Calculated properties

- Al5PAs3Sb (R3m): PET-MAD-S 1.6 (machine-learned potential) elastic constant C44 34.22 GPa
- intermetallic AuGa(001) slab (Pnma), 9.7 Å film: DFT-PBE mean distance to the nearest neighbour 2.663 Å, distance between the film's outermost nuclei 8.702 Å, shortest distance between two atoms 2.634 Å
- intermetallic Fe3Co2Ni (P4/mmm): PET-OMat-S (machine-learned potential) formation energy -0.01 eV per atom
- Sr2RuNbO6 (I4/m), neutral Sr vacancy, 30-atom cell, from the pure elements: SevenNet-l3i5 (machine-learned potential) formation energy 4.66 eV
- ordered Mg0.75Zn0.25O(11-20) slab (R-3m), 6.0 Å film: DFT-PBE mean distance to the nearest neighbour 2.008 Å, distance between the film's outermost nuclei 4.508 Å, shortest distance between two atoms 1.982 Å
- sodium gallium telluride NaGaTe2 (I4/mcm), (101) face, 7.8 Å film: DFT-r2SCAN (remark: doubtful: it includes the strain energy of another functional's geometry) surface energy 0.38 J/m²
- intermetallic TiCo2Be(110) slab (Fm-3m), 5.9 Å film: DFT-PBE density of states within about 0.2 eV of the Fermi level 0.871 states/eV per atom
- indium gallium arsenide In2GaAs3 (I-4m2), (100) face, 6.3 Å film: PBE+D3(BJ) electron affinity 4.56 eV